Calculated properties

- Si0.5Ge0.5 grown pseudomorphically on Si(001), Ge atom (bonded to 3 Si at 2.41 to 2.56 Å; 2.1 Å from the defect's centre; 0.7 Å into the Si0.5Ge0.5 from the interface) at a Si vacancy (charge 0; 2.1 Å into the Si0.5Ge0.5 from the interface) in a stack: PBEsol ΔSCF on HSE06 geometries (remark: atoms' shifts narrowly missed their lab check; one small model of the interface) core-level Ge 2p binding-energy shift (relative to the mean line inside the Si0.5Ge0.5 without the defect) -0.26 eV, initial-state part of the Ge 2p shift (relative to the mean line inside the Si0.5Ge0.5 without the defect) 0.03 eV, final-state (screening) part of the Ge 2p shift (relative to the mean line inside the Si0.5Ge0.5 without the defect) -0.29 eV
- amorphous InGaZnO4 of low density (4.75 g/cm³), In atom (with a share of the trapped electrons; neighbours O at 2.14, 2.16 and 2.18 Å; nearest metal In at 2.96 Å; 3.56 Å from the defect) at interstitial H (charge -1; as a hydroxyl; nearest metals In at 2.5 Å, Zn at 2.7 Å, Zn at 2.7 Å, In at 3.6 Å and Ga at 3.6 Å): DFT-r2SCAN (remark: a learned potential made the glass; metals trap two of the electrons, and in HSE06 such forms are almost never as stable as charge +1) gain of s electrons in the atom's sphere (relative to the same atom without the defect) 0.17
- H-covered Ge(110) surface, apart from the reacting sites, reaction CH3* + H* → CH4(g) (recombinative desorption) at two top atoms that face each other across a trough (Ge-CH3 and Sn-H), A = 1.36 nm² per surface cell: r2SCAN+rVV10 (remark: this method missed its lab check on barriers) activation barrier (from the start of the path) 2.12 eV, reverse barrier (from the adsorbed products) 1.29 eV
- reaction Ta(N(CH3)2)5(g) + 2 SiH3N(CH3)2(g) → TaSi2(s) + 7 CH3NCH2(g) + 13/2 H2(g): ωB97M(2) with measured sublimation enthalpies and rev-vdW-DF2's formation energy of the solid (remark: the same calculation in ωB97M-V missed its lab check) reaction enthalpy at 298 K 7.76 eV
- HfO2, PKA on the Hf sublattice, monoclinic baddeleyite, a < b < c, β = 99°, 7-fold coordinated by O, 192-atom cell at 0 K, recoil about 3° off [010] and 38° from the nearest bond direction, path passing 1.3 Å from the O atom 1.6 Å ahead, single trajectory at 42.8 eV recoil energy: RPBE on r2SCAN geometries (remark: not checked against measurements) potential energy over the perfect crystal's (at the trajectory's highest frame) 29.04 eV
- the reaction BH3* → BH2* + H* on Ru(0001) precovered with 11.8 F per nm², 1.02 nm² cell: RPBE//rev-vdW-DF2 (remark: the barrier may be too high, as the path starts above the reactants' lowest state) reverse activation barrier from the separately adsorbed products 1.37 eV
- amorphous In-Zn oxide (In:Zn = 1:2), O atom (bonded to 4 Zn; 2.83 Å from the defect) at an O vacancy holding two H (charge 0; as two H on metals; the missing O was bonded to 2 In and 2 Zn; nearest metals Zn at 1.9 Å, In at 2.4 Å, Zn at 2.6 Å, In at 2.8 Å and Zn at 3.0 Å): LAK on r2SCAN geometries (remark: such values missed their lab check; a learned potential made the glass) quadrupole coupling C_Q of ¹⁷O -3.71 MHz
- elementary step Rh(1,5-cyclooctadiene)(cyclopentadienyl)* → Rh(cyclo[CCH2CH2CHCHCH2CH2CH])(cyclopentadienyl)* + H* over Rh(100), cod: 1,5-cyclooctadiene: RPBE//rev-vdW-DF2 (remark: this method puts whole depositions too far uphill; an adsorbate's ring lies on the surface, and has nearly left its metal) reaction energy (each species adsorbed separately) -0.68 eV
- Si-doped BAs (F-43m, 6.25% of B sites substituted, 2.3×10²¹ cm⁻³), neutral dopants arranged periodically, fixed undoped r2SCAN cell, without spin-orbit interaction: TASK on r2SCAN geometries (remark: not checked against measurements) band velocity relative to the undoped band's (corrected for the array's band folding, at the Fermi surface) 0.99, spectral weight kept by the unfolded band (at the Fermi surface) 97 %, share of the band on Si (at the Fermi surface) 6.5 %, share of the band on the replaced atom before doping (at the Fermi surface) 2.8 %
- cleavage of MoF6* into MoF5* + F* on a tetragonal MoSi2(112) slab terminated by Si and pre-covered by 6.5 CH3 per nm², in-plane cell area 1.24 nm²: r2SCAN+rVV10//rev-vdW-DF2 (remark: the same calculation in rev-vdW-DF2 missed its lab check on clean surfaces' barriers; the layer has a lower arrangement that the search missed; the saddle has no imaginary mode on a rigid slab; the surface itself rearranges; the layer rearranges into a higher form than its reference, and a lower one may exist; may include a further rebuilding of the surface; the saddle is mainly another motion than the bond's breaking; the clean surface's value is doubtful) energy of the transition state less that on the clean surface, both relative to the gas 1.81 eV
- reaction cyclo[CCCCHCH]* → CCHCHCC* on Al-terminated D023-ZrAl3(110): RPBE//rev-vdW-DF2 activation barrier from the adsorbed reactant 0.90 eV
- the gas-phase oxidative addition Pt(CH2CHCH2)2 + CH3OH → PtH(CH2CHCH2)2(CH3O): ωB97X-D3(BJ) (remark: a species has a lower, rearranged form) reaction entropy at 298 K and 1 bar -163.0 J/(mol K), zero-point contribution to the reaction enthalpy 1.8 kJ/mol
- monoclinic Ga2O3, silicon-calcium pair (Si_{Ga}–Ca_{Ga}), charge 0, at a 6-fold site of Ga and a 4-fold site of Ga, C1 symmetry, local vibrational mode: the highest of 4, mainly a stretch of O-Si: PBEsol at r2SCAN's lattice (remark: its lab check passed, but had no case like this) harmonic wavenumber 958 cm-1
- a-In–Ga–Zn–O with cation ratio In:Ga:Zn = 1:3:6, Ga atom (with a share of the trapped electrons; neighbours O at 1.86, 1.90 and 1.98 Å; nearest metal Ga at 2.43 Å; 1.47 Å from the defect) at an O vacancy (charge 0; the missing O was bonded to 2 Ga and 1 Zn; nearest metals Ga at 1.5 Å, Ga at 1.6 Å, Zn at 2.4 Å, Ga at 3.3 Å and Zn at 3.5 Å): HSE06 ΔSCF on r2SCAN geometries (remark: not checked against measurements; a learned potential made the glass) core-level Ga 2p binding-energy shift (relative to its element's mean in the defect-free film) -0.10 eV
- gaseous CrI2, name: chromium diiodide: r2SCAN-D4//ωB97X-D3(BJ) (remark: not checked against measurements; this method's vertical and adiabatic electronic energies are in an impossible order, so at least one is poor) vertical ionization energy 8.43 eV, adiabatic ionization energy (the cation is rearranged) 8.90 eV
- Si2N2O, PKA on the N sublattice, sinoite phase, lattice parameters c < b < a, knock-on atom bound to 3 Si, supercell of 200 atoms at 0 K, launched with 17.2 eV in the [-0.36 -1 0.1] direction, 69° from head-on toward a bonded neighbour, O atom 4.1 Å ahead and 0.2 Å off the launch line, single run: r2SCAN molecular dynamics kinetic energy of the struck atom (at 2.92 fs) 15.72 eV, kinetic energy of the struck atom (at 3.66 fs) 15.09 eV, kinetic energy of the struck atom (at 5.15 fs) 13.73 eV, kinetic energy of the struck atom (at 8.31 fs) 10.71 eV, kinetic energy of the struck atom (at 11.83 fs) 7.48 eV, kinetic energy of the struck atom (at 17.13 fs) 4.32 eV